Computed values

Within rev-vdW-DF2, the band of the antisymmetric N-C stretch of CH3 bonded to N (mixed with the rock of CH3 bonded to N; 3 modes per cell) at the reacting site after the step Zr-O-H* + Hf(NMe2)4 → Zr-O-Hf(NMe2)3* + HNMe2 (earlier: ZrCl4 binds at O-H and loses Cl as HCl, then H2O replaces the grafted group's Cl with OH, releasing HCl (three times)) on α-cristobalite SiO2(101) with 4.9 single silanols per nm² (1.6 nm² cell) (remark: such values missed their lab check in r2SCAN+rVV10; the product may have lower forms) is found to have an intensity-weighted mean harmonic frequency of 1129 cm-1.